- CaMg2Bi2 (P-3m1), (11-20) surface, 4.8 Å film: PET-OMAD-S (machine-learned potential) surface energy 0.52 J/m²
- indium phosphide (InP), (110) face, 6.3 Å thin film: Vashishta (force field) surface energy 0.60 J/m² [experimental value: surface energy = 0.86 J/m² (single crystal, (110) face, indentation bend fracture)]
- (10-10) SnSi5C6 surface (P31m), 14.3 Å thin film: PBE surface energy 2.36 J/m²
- Ru-Cu-Al compound RuCu2Al6 (P-3m1), (10-10) face, 3.5 Å thin film: PET-MAD-S 1.6 (machine-learned potential) surface energy 1.66 J/m²
- Mg4ZnO5 (Immm), (001) surface, 15.1 Å film: rigid-ion Morse (force field) surface energy 2.04 J/m²
- (11-20) ordered Rb0.5K0.5Cl surface (R-3m), 4.5 Å thin film: PBE+D3(BJ) (remark: doubtful: it includes the strain energy of another functional's geometry) surface energy 0.31 J/m²
- magnesium ruthenium nitride (MgRuN2) (R3m), (11-20) face, 4.9 Å thin film: SevenNet-l3i5 (machine-learned potential) surface energy 0.67 J/m²
- gallium phosphide (GaP), (110) face, 11.5 Å thin film: PBEsol surface energy 0.89 J/m² [experimental value: surface energy = 1.9 J/m² (zinc-blende, (110) face)]
- (11-20) WC-type NbN surface (P-6m2), 7.3 Å thin film: PBEsol surface energy 3.21 J/m²
- (100) Th2S3-type Ti2O3 surface, 15.8 Å thin film: MACE-MPA-0 (machine-learned potential) surface energy 0.74 J/m²
- (0001) Tl surface (P6_3/mmc), 5.6 Å thin film: PBE surface energy 0.32 J/m² [experimental value: Tl (phase not stated): mean surface energy = 0.562 J/m² (545 K, in vacuum or argon)]
- nickel silicide (NiSi2) (Fm-3m), (110) face, 5.7 Å thin film: MACE-MPA-0 (machine-learned potential) surface energy 1.21 J/m²